Computed values

We ran PBEsol ΔSCF on r2SCAN+rVV10 geometries on a surface Ga atom (bonded to 5 O; 4.4 Å below the adsorbate-free surface's top heavy atom) beside intact adsorbed MgCp2 on OH-terminated amorphous InGaZnO$_{4}$ (6.9 OH nm⁻²) (areal coverage of 0.86 per square nanometer) (remark: its lab check passed, but had no case like this; one small patch, and a learned potential made the glass; the surface is metastable, as it has a lower form; partly dissociated, with a bond stretched by over 18%; a bond of the surface opens) and found that its Ga 2p3/2 core-level shift with respect to the substrate line is 0.25 eV.